{"formula": "amorphous oxide of Ga and Zn in the atomic ratio 2:1", "case": "O atom (bonded to 3 Ga; to 4 Ga without the defect; 3.99 Å from the defect) at an O vacancy holding one H (charge -1; as H on metal; the missing O was bonded to 2 Ga and 1 Zn; nearest metals Ga at 1.7 Å, Zn at 2.0 Å, Ga at 2.5 Å, Zn at 3.0 Å and Ga at 3.1 Å)", "xc": "r²SCAN", "remark": "not checked against measurements; a learned potential made the glass; metals trap two of the electrons; without the cell's charged background, about 0.2 eV higher per unit of positive charge; with the core hole its sign may differ", "O 1s BE shift (initial state only) vs. mean O BE of the defect-free film [eV]": 0.20, "initial-state chemical shift of the O 1s XPS binding energy from the same atom's defect-free value [eV]": 0.55}
{"formula": "amorphous 2:1:3 indium-gallium-zinc oxide", "case": "O atom (bonded to 1 Ga and 3 Zn; 3.13 Å from the defect) at an O vacancy holding two H (charge +2; as one H on metal and a hydroxyl; the missing O was bonded to 3 In and 1 Zn; nearest metals In at 2.1 Å, In at 2.1 Å, Zn at 2.5 Å, In at 2.6 Å and Zn at 3.2 Å)", "xc": "r²SCAN", "remark": "not checked against measurements; a learned potential made the glass; without the cell's charged background, about 0.2 eV higher per unit of positive charge; with the core hole its sign may differ", "O 1s BE shift (initial state only) vs. mean O BE of the defect-free film [eV]": 0.26, "initial-state chemical shift of the O 1s XPS binding energy from the same atom's defect-free value [eV]": 0.12}
{"formula": "amorphous oxide of Ga and Zn in the atomic ratio 1:1", "case": "O vacancy holding one H (charge +1)", "xc": "r²SCAN", "remark": "not checked against measurements; a learned potential made the glass; without the cell's charged background, about 0.2 eV higher per unit of positive charge; with the core hole its sign may differ; some sites include a lasting rearrangement of the glass", "ΔBE(O 1s) (initial state, with defect minus without for the same atoms, mean over O at r ≤ 4 Å from the defect, 24-site average) [eV]": 0.11, "initial-state chemical shift of the O 1s binding energy (average for neighbouring O atoms up to 4 Å from the defect, relative to their own defect-free values, lower end of the range over 24 sites) [eV]": -0.01, "initial-state chemical shift of the O 1s binding energy (average for neighbouring O atoms up to 4 Å from the defect, relative to their own defect-free values, upper end of the range over 24 sites) [eV]": 0.34}
{"formula": "amorphous 1:4:1 indium-gallium-zinc oxide", "case": "O atom (bonded to 1 In, 1 Ga and 1 Zn; 3.25 Å from the defect) at an O vacancy holding one H (charge +1; as H on metal; the missing O was bonded to 1 In and 2 Ga; nearest metals Ga at 2.1 Å, In at 2.5 Å, Ga at 2.6 Å, Ga at 3.2 Å and Ga at 3.4 Å)", "xc": "r²SCAN", "remark": "not checked against measurements; a learned potential made the glass; without the cell's charged background, about 0.2 eV higher per unit of positive charge; with the core hole its sign may differ", "O 1s BE shift (initial state only) vs. mean O BE of the defect-free film [eV]": -0.33, "initial-state chemical shift of the O 1s XPS binding energy from the same atom's defect-free value [eV]": 0.28}
{"formula": "amorphous In-Ga-Zn oxide (In:Ga:Zn = 3:2:1)", "case": "O atom (bonded to 3 In and 1 Zn; 2.82 Å from the defect) at interstitial H (charge +1; as a hydroxyl; nearest metals Ga at 2.5 Å, In at 2.6 Å, In at 2.8 Å, In at 3.1 Å and In at 3.3 Å)", "xc": "r²SCAN", "remark": "not checked against measurements; a learned potential made the glass; without the cell's charged background, about 0.2 eV higher per unit of positive charge; with the core hole its sign may differ", "O 1s BE shift (initial state only) vs. mean O BE of the defect-free film [eV]": -0.24, "initial-state chemical shift of the O 1s XPS binding energy from the same atom's defect-free value [eV]": 0.04}
{"formula": "a-InGaZnO4 at a low density of 5.24 g/cm³", "case": "O atom (bonded to 2 Ga and 1 Zn; 2.44 Å from the defect) at an O vacancy with one H 2.5 Å away (charge -1; as H on metal; the missing O was bonded to 2 In and 2 Zn; the metals nearest to the vacant site are In at 1.7 Å, Zn at 1.8 Å, In at 2.1 Å, Zn at 2.3 Å and Ga at 3.4 Å)", "xc": "r²SCAN", "remark": "not checked against measurements; a learned potential made the glass; it may ionize in a larger cell; metals trap two of the electrons, and in HSE06 such forms are almost never as stable as charge +1; without the cell's charged background, about 0.2 eV higher per unit of positive charge; with the core hole its sign may differ", "O 1s BE shift (initial state only) vs. mean O BE of the defect-free film [eV]": -0.05, "initial-state chemical shift of the O 1s XPS binding energy from the same atom's defect-free value [eV]": -0.08}
{"formula": "amorphous Ga-Zn oxide (Ga:Zn = 5:1)", "case": "O atom (bonded to 2 Ga and 1 Zn; 2.94 Å from the defect) at an O vacancy (charge +2; the missing O was bonded to 3 Ga; nearest metals Ga at 2.2 Å, Ga at 2.3 Å, Ga at 2.4 Å, Ga at 2.9 Å and Ga at 3.3 Å)", "xc": "r²SCAN", "remark": "not checked against measurements; a learned potential made the glass; without the cell's charged background, about 0.2 eV higher per unit of positive charge; with the core hole its sign may differ", "O 1s BE shift (initial state only) vs. mean O BE of the defect-free film [eV]": 0.56, "initial-state chemical shift of the O 1s XPS binding energy from the same atom's defect-free value [eV]": 0.17}